Simulation summary

Formula, Space group, Method, Mean interband ε2 from 800 to 2500 nm
InZrSe2, C2/m, r2SCAN+rVV10, 8.9
V2IrSi2, P4/mbm, r2SCAN, 20